DFT results

| crystal | symmetry | case | functional | remark | result | experiment |
|---|---|---|---|---|---|---|
| A15 V3Au | Pm-3n | +1.5% biaxial strain in the (111) plane | r2SCAN | - | unit cell dimension a 4.866 Å; theoretical density 10.09 g/cm3; ⟨d_NN⟩ 2.502 Å; distance from vanadium to the closest atom in its first coordination shell 2.433 Å; maximum first-shell bond length around vanadium 3.045 Å; (111) out-of-plane strain -1.738 % | unstrained V3Au (A15, Pm-3n): a = 4.88 Å |
| La2Sn2O7 | Fd-3m | -3% uniaxial strain along [001] | WC | - | calculated electronic band gap 2.66 eV | unstrained La2Sn2O7 (pyrochlore, Fd-3m): band gap = 4.3 eV |
| Ca3HfMn2O9 | P-3m1 | - | PBEsol+U | - | maximum atom-resolved spin moment 2.863 Bohr magnetons | - |
| Ag2HgSiSe3Te | #8 | - | vdW-DF3-opt1 | - | density of states within about 0.2 eV of the Fermi energy 0.068 states/eV per atom | - |
| BAl2Sb2As | P3m1 | - | HSE12s | - | V/N 23.8 Å³/atom | - |
| CrFe5Si2 | #139 | keeping the CrFe5Al2 lattice | PBEsol | doubtful | ⟨d_NN⟩ 2.398 Å; mean Si-site bond distance (CN = 14) 2.565 Å | - |
| Cs2PtBi2 | #63 | - | TASK | doubtful | harmonic mean of the directional hole effective masses 0.840 mₑ | - |
| NaHO | #129 | - | HSE06+D3 | - | theoretical density 2.110 g/cm3; ⟨d_NN⟩ 1.417 Å; unit cell dimension a 4.406 Å; c lattice constant 3.243 Å; O-site bond distance averaged over the first neighbor shell 0.962 Å | NaHO (Cmcm): density = 2.03 g/cm³ |
| ZrPdAuIn | #216 | (111) in-plane biaxial strain of -2% | r2SCAN | - | V/N 18.2 Å³/atom | - |
| magnesium hexafluorostannate | #149 | - | HSE06 | - | bulk modulus 49 GPa | - |
| MgHg2Hf3Ti3Ag3 | #35 | uniaxial [010] strain of +1% | HSE06 | - | calculated electronic band gap 0.00 eV | - |
| Mg4MnCd3S4Te4 | Cm | - | HSE06 | - | net magnetic moment μ 0.31 μ_B/atom | - |
| CoCrRhSe4 | Cm | - | PET-OMat-S (machine-learned potential) | - | bulk modulus 77 GPa | - |
| AgScSeS | #160 | - | r2SCAN | - | ΔE_f -1.34 eV per atom | - |
| C4Si | #160 | uniaxial [0001] strain of +1.2% | PBEsol | - | calculated lowest direct band-gap energy E_dir 2.809 eV | - |
| Mn2Fe3Co5 | #123 | at 12 gigapascals | BLYP | - | calculated electronic band gap 0.00 eV | - |